{"compound": "the gas-phase oxidative addition Mo(C6H6)(CO)2 + CH3CH2I → Mo(C2H5)(C6H6)I(CO)2", "method": "transition-state theory with Eckart tunneling on ωB97M-V//ωB97X-D3(BJ)", "remark": "this method missed its lab check on rates; may be far slower at low pressure; backside and radical paths weren't searched", "log10 of the bimolecular rate constant in cm³/(molecule·s) at 100 °C (high-pressure limit)": -19.9, "log10 of the bimolecular rate constant in cm³/(molecule·s) at 200 °C (high-pressure limit)": -19.0, "log10 of the bimolecular rate constant in cm³/(molecule·s) at 300 °C (high-pressure limit)": -18.3, "log10 of the bimolecular rate constant in cm³/(molecule·s) at 400 °C (high-pressure limit)": -17.9}
{"compound": "vitreous La2Si2O7", "system": "reaction La-O + H2S → La-SH + H-O of one molecule with one La-O bond, at one 2.51 Å bond picked as typical, with the attacked La bonded to 8 O, and the leaving O to 1 Si and 3 La at angles of 103°, 106° and 118° to the bond", "method": "PBE0-D3(BJ) on r2SCAN+rVV10 geometries", "remark": "the same calculation in r2SCAN+rVV10 missed its lab check on reaction energies; a learned potential made the glass; other bonds change too; the search is unsure in glasses with a metal; the molecule splits at another bond first; the attacked bond doesn't fully break; counted from a lower form of the glass", "product-state energy with the free molecule plus empty glass as the zero of energy (negative = more stable) [eV]": 0.56}